Computed values

1. In5Rh3La2 (space group Cmc21, #36): r2SCAN shortest La–Rh bond length 2.67 Å, shortest Rh–In bond length 2.74 Å
2. ScK3Cl6 (space group P21/c, #14): r²SCAN+rVV10 shortest Sc–Cl bond length 2.46 Å, shortest K–Cl bond length 2.96 Å
3. NiPO4 (space group Pna21): r²SCAN+U shortest P–O bond length 1.54 Å, shortest Ni–O bond length 1.83 Å
4. ZnCe2BaP4 (space group Cmcm, #63): r²SCAN+rVV10 shortest Zn–P bond length 2.36 Å, shortest Ce–P bond length 2.78 Å, shortest Ba–P bond length 3.20 Å
5. Np3P4 (space group I-43d, #220): r2SCAN shortest Np–P bond length 2.84 Å
6. Sc4ZrGa5 (space group P4/mmm): r2SCAN shortest Sc–Ga bond length 2.93 Å, shortest Zr–Ga bond length 2.95 Å
7. RbTl2ErBr6 (space group R3): r²SCAN+rVV10 shortest Er–Br bond length 2.75 Å, shortest Tl–Br bond length 3.25 Å, shortest Rb–Br bond length 3.27 Å
8. Cs3NdBi2Te6 (space group C2/m): r²SCAN+rVV10 shortest Bi–Te bond length 3.16 Å, shortest Nd–Te bond length 3.19 Å, shortest Cs–Te bond length 3.78 Å
9. CuGeSe3 (space group P21/m, #11): r²SCAN+rVV10 shortest Ge–Se bond length 2.36 Å, shortest Cu–Se bond length 2.40 Å
10. Be2Br3Cl (space group Cm): r²SCAN+rVV10 shortest Be–Cl bond length 2.03 Å, shortest Be–Br bond length 2.19 Å
11. ScTiCoRu (space group F-43m): r2SCAN shortest Sc–Co bond length 2.68 Å, shortest Sc–Ru bond length 2.68 Å, shortest Ti–Co bond length 2.68 Å
12. NdK2P2S7 (space group P21/c, #14): r²SCAN+rVV10 shortest P–S bond length 2.00 Å, shortest Nd–S bond length 2.88 Å, shortest K–S bond length 3.20 Å
13. Hf3Ru2Pd (space group P4/mmm): r2SCAN shortest Hf–Ru bond length 2.79 Å, shortest Hf–Pd bond length 2.88 Å
14. Ba2NpO4 (space group I4/mmm): r2SCAN shortest Np–O bond length 2.22 Å, shortest Ba–O bond length 2.51 Å
15. ZnTe (space group P63mc, #186): r²SCAN+rVV10 shortest Zn–Te bond length 2.63 Å
16. Y2Ir5GaB2 (space group P4/mbm): r2SCAN shortest Ir–B bond length 2.24 Å, shortest Ir–Ga bond length 2.70 Å, shortest Y–B bond length 2.72 Å
17. ZnIr2W (space group P4/mmm, #123): r2SCAN shortest Ir–Zn bond length 2.66 Å, shortest W–Ir bond length 2.70 Å
18. ZnCu2F6 (space group Pnnm, #58): r2SCAN shortest Cu–F bond length 1.88 Å, shortest Zn–F bond length 2.00 Å
19. Cu6InSn (space group P-6m2): r2SCAN nearest-neighbour spacing d(Cu–Cu) 2.56 Å, shortest Cu–In bond length 2.73 Å, shortest Cu–Sn bond length 2.73 Å
20. NiRuZnAl (space group Pmmm): r2SCAN shortest Ni–Zn bond length 2.52 Å, shortest Ru–Al bond length 2.52 Å
21. Cu3Ni4Ti (space group I4/mmm, #139): r2SCAN shortest Ni–Cu bond length 2.47 Å, shortest Ti–Ni bond length 2.50 Å
22. Ca3EuBi2O (space group I4mm): r²SCAN+rVV10 shortest Ca–O bond length 2.37 Å, shortest Eu–O bond length 2.91 Å, shortest Eu–Bi bond length 3.25 Å, shortest Ca–Bi bond length 3.29 Å
23. UBaTlSe4 (space group I4mm, #107): r²SCAN+rVV10 shortest U–Se bond length 2.64 Å, shortest Tl–Se bond length 3.08 Å, shortest Ba–Se bond length 3.17 Å
24. VHgSbI6 (space group P312, #149): r²SCAN+U+rVV10 shortest V–I bond length 2.87 Å, shortest Sb–I bond length 3.01 Å, shortest Hg–I bond length 3.22 Å
25. PaBr2Cl2 (space group Cmmm, #65): r²SCAN+rVV10 shortest Pa–Cl bond length 2.54 Å, shortest Pa–Br bond length 2.88 Å
26. VMnTlF6 (space group C2, #5): r²SCAN+U shortest V–F bond length 1.94 Å, shortest Mn–F bond length 2.12 Å, shortest Tl–F bond length 2.77 Å
27. AuSbSe3 (space group C2/m, #12): r²SCAN+rVV10 shortest Au–Se bond length 2.50 Å, shortest Sb–Se bond length 2.62 Å
28. Y2CuS4 (space group P21/m): r2SCAN shortest Cu–S bond length 2.24 Å, shortest Y–S bond length 2.70 Å
29. NpBaK2F8 (space group I-4m2, #119): r2SCAN shortest Np–F bond length 2.29 Å, shortest Ba–F bond length 2.66 Å, shortest K–F bond length 2.68 Å
30. CuTl3Cs3Br8 (space group C2/m, #12): r²SCAN+rVV10 shortest Cu–Br bond length 2.45 Å, shortest Tl–Br bond length 3.25 Å, shortest Cs–Br bond length 3.48 Å
31. KN2H6I (space group C2/c, #15): r²SCAN+rVV10 shortest N–H bond length 1.02 Å, shortest K–N bond length 2.88 Å, shortest H–I bond length 2.93 Å
32. Pd2Ba6N (space group P21/c, #14): r2SCAN shortest Ba–N bond length 2.69 Å, shortest Ba–Pd bond length 3.19 Å